{"compound": "Ag8Ni", "space_group": "I4/mmm", "system": "+3% (001) biaxial strain", "method": "PBEsol", "remark": "doubtful", "mean density of states in a window of roughly ±0.2 eV centred on EF [states/eV per atom]": 0.336}
{"compound": "Cd3In", "space_group": "Pm-3m", "method": "PBEsol", "mean density of states in a window of roughly ±0.2 eV centred on EF [states/eV per atom]": 0.336, "Fermi-surface average of vF [10⁵ m/s]": 14.40}
{"compound": "Ba4RhP", "space_group": "C2/m", "system": "-1.6% (001) biaxial strain", "method": "r2SCAN", "mean density of states in a window of roughly ±0.2 eV centred on EF [states/eV per atom]": 0.636, "E(ε) − E(0) [meV per atom]": 2.188, "mean biaxial stress (tension positive) [GPa]": -0.363}
{"compound": "RuPdGe2Si2", "space_group": "R-3m", "method": "r²SCAN-L", "mean density of states in a window of roughly ±0.2 eV centred on EF [states/eV per atom]": 0.423}
{"compound": "Hf2NbSe6", "space_group": "C2/m", "method": "HSE06+D3(BJ)", "mean density of states in a window of roughly ±0.2 eV centred on EF [states/eV per atom]": 0.239}
{"compound": "B2 LaSb", "method": "HSE12s", "mean density of states in a window of roughly ±0.2 eV centred on EF [states/eV per atom]": 0.488, "Fermi-surface average of vF [10⁵ m/s]": 4.239}
{"compound": "ZrTi5AlP2", "space_group": "Amm2", "system": "on the lattice of ZrTi5AlAs2", "method": "PBEsol", "mean density of states in a window of roughly ±0.2 eV centred on EF [states/eV per atom]": 0.512}
{"compound": "PdTe", "space_group": "Fm-3m", "system": "+1% biaxial strain in the (001) plane", "method": "r2SCAN", "mean density of states in a window of roughly ±0.2 eV centred on EF [states/eV per atom]": 0.586, "Fermi-surface average of vF [10⁵ m/s]": 9.859, "E(ε) − E(0) [meV per atom]": 3.021, "mean biaxial stress (tension positive) [GPa]": 2.185}
{"compound": "LaY2RhPd2Al3", "space_group": "Amm2", "method": "PBEsol", "mean density of states in a window of roughly ±0.2 eV centred on EF [states/eV per atom]": 0.685}
{"compound": "B2 PdIn", "method": "GAM", "mean density of states in a window of roughly ±0.2 eV centred on EF [states/eV per atom]": 0.340, "Fermi-surface average of vF [10⁵ m/s]": 10.29}
{"compound": "CsMnNiCl6", "space_group": "P312", "method": "LDA", "mean density of states in a window of roughly ±0.2 eV centred on EF [states/eV per atom]": 0.537, "DOS spin polarization near EF [%]": 98.85, "maximum local spin moment [μ_B]": 3.586}
{"compound": "Sc5Sb4Se", "space_group": "I4/m", "system": "uniaxially strained by +0.75% along [100]", "method": "r2SCAN", "mean density of states in a window of roughly ±0.2 eV centred on EF [states/eV per atom]": 0.262, "E(ε) − E(0) [meV per atom]": 0.523, "uniaxial tensile stress (negative in compression) [GPa]": 0.951}
{"compound": "rocksalt YTe", "space_group": "Fm-3m", "method": "AM05", "mean density of states in a window of roughly ±0.2 eV centred on EF [states/eV per atom]": 0.600, "Fermi-surface average of vF [10⁵ m/s]": 7.616}
{"compound": "PdSi3", "space_group": "Pmmn", "method": "r2SCAN", "remark": "doubtful", "mean density of states in a window of roughly ±0.2 eV centred on EF [states/eV per atom]": 0.277}
{"compound": "AcFeO6Br", "space_group": "P312", "method": "rSCAN", "remark": "doubtful: the average over energy may be far from the value at the Fermi level itself, and can even change the other way", "mean density of states in a window of roughly ±0.2 eV centred on EF [states/eV per atom]": 0.265}
{"compound": "NbPt5Pd2", "space_group": "I4/mmm", "system": "cell parameters taken from NbPt5Cu2", "method": "PBEsol", "mean density of states in a window of roughly ±0.2 eV centred on EF [states/eV per atom]": 0.843}